Calculated properties

| Formula | Symmetry | Case | Theory | Remark | Result |
|---|---|---|---|---|---|
| the aqueous oxidation of the Si-H bond of Si(GeH3)(OH)2-H (a cluster model of SiGe) by H2O2 | - | 3 further explicit waters, etchant at 1 mol/L, an alternative to the lowest path found, multistep oxidation | PBE0-D3(BJ)/SMD//B3LYP-D4 | this method missed its lab check | Δ‡G at 25 °C (greatest increase from the reactants or any preceding local minimum) 102.7 kJ/mol |
| one Ag atom on free-standing pristine monolayer 1H-MoS2, at 2% biaxial tension | - | - | HSE06+rVV10 on r2SCAN+rVV10 geometries | not checked against measurements | through-sheet diffusion barrier from where the atom lands 4.43 eV |
| gas-phase dissociation GeCl4(PMe3) → GeCl4 + PMe3 | - | - | r2SCAN-D4//ωB97X-D3(BJ) | not checked against measurements | BDE(0 K) 0.49 eV |
| first Si-N cleavage intermediate (silicon nitride cluster model Si(OH)2F-NHSiH3, etching species HF2⁻, aqueous) | - | 3 further explicit waters, etchant at 1 mol/L, associative path; at this point: adduct | ωB97M-V/SMD//B3LYP-D4 | - | Wiberg index of the scissile Si–N bond to the leaving group 0.76; net atomic charge of the silicon centre from intrinsic atomic orbitals 1.90 e; IAO-derived partial atomic charge on the N being displaced -1.19 e |
| clean Cu(111) | - | full inhibitor layer of ethanethiol (bound by EtSH → C2H5S* + ½ H2), 1.48 nm² cell, 6.1 molecules per nm² | r2SCAN+rVV10 | - | work function Φ 3.17 eV |
| CaAl4 | I4/mmm | interstitial calcium (Ca_i) | RPBE | not checked against measurements | effective energy of formation of the defect at 300 °C, stoichiometric crystal 3.69 eV |
| Si3H8* dissociation to SiH3SiH2SiH2* + H* over the Ru/Si-terminated CsCl-type RuSi(110) slab | - | - | optB88-vdW//rev-vdW-DF2 | the same calculation in rev-vdW-DF2 missed its lab check; the surface itself rearranges; it probably has a faster way to split | transition-state energy referenced to the vapor-phase reactant -2.83 eV |
| gaseous SnH3(OMe) | - | name: trihydrido(methoxo)tin | ωB97M-V//ωB97X-D3(BJ) | - | energy of the relaxed cation relative to the cation at the neutral geometry -0.61 eV |
| amorphous Si3N4 with areal densities of 4.3 × 10¹⁴ NH2/cm² and 4.3 × 10¹⁴ NH/cm² | - | F atom (bonded to Si of the surface; F-surface Si 1.65 Å) of reacted XeF2 (split into Xe (with no bond to the surface) and 2 × F (on Si)), coverage 0.86 per nm² | r2SCAN ΔSCF on r2SCAN+rVV10 geometries | not checked against measurements; one small patch, and a learned potential made the glass; the surface is metastable, as it has a lower form; other products may be lower | F 1s binding energy minus that of F bonded to Xe in gaseous XeF2 -2.20 eV; initial-state component of the F 1s binding energy shift with respect to F bound to Xe in gaseous XeF2 -1.67 eV; final-state relaxation contribution to the F 1s chemical shift from fluorine bonded to xenon in the free XeF2 molecule -0.53 eV |
| reaction Rh(acac)(cod)* → Rh(cyclo[CH2CH2CHCHCH2CHCHCH])(acac)* + H* on Rh(111) precovered with 0.6 acac per nm² | - | 1.57 nm² cell, acac: acetylacetonate, cod: 1,5-cyclooctadiene | optB88-vdW//rev-vdW-DF2 | the same calculation in rev-vdW-DF2 missed its lab check on clean surfaces' barriers | ETS − EIS, with the adsorbed reactant as initial state 0.74 eV; transition-state energy referenced to the vapor-phase reactant -2.01 eV; change in transition-state energy from the clean surface, with both energies relative to the gas -0.16 eV |
| the aqueous cleavage of the Si-N bond of Si(OH)3-NHSiF3 (a cluster model of silicon nitride) by water | - | 3 further explicit waters, in pure water, associative path | ωB97M-V/SMD//B3LYP-D4 | this method missed its lab check; ωB97M-V's Si-N barriers are far below those from measured etch rates | gas-phase ΔEel part of the activation Gibbs energy at 25 °C 19.7 kJ/mol; implicit solvation contribution to the free energy barrier at 25 °C 5.9 kJ/mol; zero-point component ΔE_ZPE of the Gibbs activation energy at 25 °C 8.4 kJ/mol; thermal enthalpy term ΔH‡_therm of the Gibbs energy of activation at 25 °C -6.2 kJ/mol; entropy correction (-TΔS) to the Gibbs activation energy at 25 °C 59.0 kJ/mol |
| AlIr | Pm-3m | H at a vacancy trap on the Ir sublattice, H next to 1 Ir and 4 Al, including the vacancy's formation, H taken from H2 gas, removed Ir referred to the pure element | r2SCAN+rVV10 on rescaled r2SCAN geometries | not checked against measurements; the real crystal is probably full of vacancies, unlike this ideal one | solution energy E_sol excluding zero-point energy 1.43 eV; solution energy with zero-point vibrational energy (ZPVE) evaluated at the r2SCAN level 1.51 eV |
| amorphous HfO2 surface with an OH density of 6.7 nm⁻² | - | MoCl5 adsorbed on a full inhibitor layer of butanethiol (bound by BuSH + OH* → C4H9S* + H2O; 3.3 per nm²), 1.19 nm² cell | transition-state theory on HSE06-D3(BJ)//r2SCAN+rVV10 | not checked against measurements; one patch of a glass that a learned potential made; with estimated vibrations | kB T² d ln k_des/dT for molecular desorption at 400 °C 1.67 eV; log10 of the rate coefficient for molecular desorption in s⁻¹ at 250 °C 3.0; log10 of the rate coefficient for molecular desorption in s⁻¹ at 400 °C 6.5; log10 of the rate coefficient for molecular desorption in s⁻¹ at 550 °C 8.8 |
| electron-impact ion-pair formation from gas-phase AsClBr2 giving AsClBr⁺ and Br⁻ | - | - | CCSD(T)//ωB97X-D3(BJ) | not checked against measurements | thermochemical threshold at 0 K 7.73 eV |
| cyclo[CH2CH2CH2CH2CH2CH2] adsorbed on Si-terminated tetragonal WSi2(112) | - | - | optB88-vdW//rev-vdW-DF2 | the same calculation in rev-vdW-DF2 missed its lab check | adsorption energy, with more negative values meaning stronger binding -0.57 eV; E_f (vs. CH4(g), H2(g)) 3.26 eV |
| Sc-doped, O-deficient tetragonal Hf0.75Zr0.25O2 (P42/nmc) with Sc on 6.25% of cation sites and compensating vacancies on 1.56% of O sites | - | stress-free, one quasi-random Hf23Zr7Sc2O63 cell | r2SCAN+rVV10 | not checked against measurements | calculated bandgap (counting any defect levels) 4.66 eV |
| Ga-Zn-O in the amorphous phase (Ga:Zn at. ratio 1:2) | - | Zn atom (neighbours O at 1.91, 1.98, 2.00 and 2.04 Å; nearest metal Zn at 2.73 Å; 3.41 Å from the defect) at interstitial H (charge 0; as H on metal; nearest metals Zn at 1.7 Å, Ga at 1.9 Å, Ga at 2.7 Å, Zn at 2.9 Å and Ga at 2.9 Å) | r2SCAN | a learned potential made the glass; the structure isn't a minimum in HSE06; this form is never the stable one in HSE06 | s contribution to the local spin moment in the PAW sphere -0.001 electrons; p-orbital spin population in the atom's PAW sphere -0.001 electrons; atomic d spin population ρd within the PAW radius 0.004 electrons |
| the gas-phase dissociative electron attachment e⁻ + MnS2 → MnS⁻ + S | - | - | B2GP-PLYP-D3(BJ)//ωB97X-D3(BJ) | not checked against measurements; a ground state's spin is unsure | thermochemical threshold at 0 K 1.00 eV |
| cubic calcium fluoride | - | phosphorus replacing fluorine (PF) | G₀W₀@r2SCAN + r2SCAN relaxation energies | an unsure finite-size correction; the carriers may be the host's own; a charge may not be stable; the host's gap may be too narrow; not converged with the cell's size; not checked against measurements | transition level ε(6+/4+) measured from the VBM 2.54 eV |
| gas-phase reaction MoOF → MoO + F | - | - | PBE0-D3(BJ) | - | molar reaction enthalpy at 298 K 572.8 kJ/mol; entropy of reaction at 298 K and 1 bar 112 J/(mol K) |
| clean Mo(110) | - | reaction Ru(EtCp)2 → C14H17Ru* + H* (by C-H scission; Ru(EtCp)2 = bis(ethylcyclopentadienyl)ruthenium) at a full inhibitor layer of butanal (bound by butanal → C4H7O* + ½ H2; 5.9 per nm²), less one molecule per cell,, 1.54 nm² cell, gas at 10 Pa | transition-state theory on r2SCAN+rVV10 | not checked against measurements; with estimated vibrations | Arrhenius activation energy of the reaction from the adsorbed state at 250 °C 1.60 eV; log10 of the prefactor of the reaction from the adsorbed state in s⁻¹ at 250 °C 12.9; log10 of the first-order rate constant for reaction of the adsorbed species, in s⁻¹, at 250 °C -2.5; log10 of the reverse rate constant in s⁻¹ at 250 °C 5.4; log10 of the reaction probability per surface collision at 250 °C -15.1 |
| hydrogen-occupied oxygen vacancy (one H) in a-In-Ga-Zn-O, metal atomic ratio In:Ga:Zn = 1:3:2 | - | charge 0, with H bonded to Ga at 1.64 Å, Ga at 1.97 Å, and 2.78 Å from the nearest O | r2SCAN | a learned potential made the glass | Bader charge on H -0.45 e |
| dissociative attachment process e + WCl3(OH) → Cl⁻ + WCl2(OH) in the gas phase | - | - | PBE0-D3(BJ)//ωB97X-D3(BJ) | not checked against measurements | thermochemical threshold at 0 K 0.25 eV |
| amorphous InGaZnO4 cooled from the melt at 3 K/ps | - | O atom (bonded to 1 In, 1 Ga and 2 Zn; 3.11 Å from the defect) at interstitial H (charge -1; as a hydroxyl; nearest metals Ga at 2.4 Å, In at 2.6 Å, Ga at 2.7 Å, Ga at 2.9 Å and Zn at 3.1 Å) | LAK on r2SCAN geometries | such values missed their lab check; a learned potential made the glass; metals trap two of the electrons, and in HSE06 such forms are almost never as stable as charge +1; the sign means little, as η is near 1 | ¹⁷O NMR quadrupolar coupling parameter C_Q -1.94 MHz |